| compound | system | method | remark | net Co loading per cycle at T = 100 °C [atoms/nm²] | net Si loading per cycle at T = 100 °C [atoms/nm²] |
|---|---|---|---|---|---|
| CoCl2(TMEDA)/SiH3Cl thermal ALD process for CoSi2 on CoSi2(110) with mixed Co/Si termination | doses: 10 Pa for 2 s then 100 Pa for 10 s, with 5 s purges, tmeda: tetramethylethylenediamine | a mean-field microkinetic model on optB88-vdW//rev-vdW-DF2 (worse than guessing on published processes) | this model missed its lab check; growth from the precursor alone may be false; the model has no sink for the precursor's carbon, so any that stays limits growth; some by-products' volatility is assumed; self-limited growth, with solid SiC favoured; not yet steady | 0.29 | 0.58 |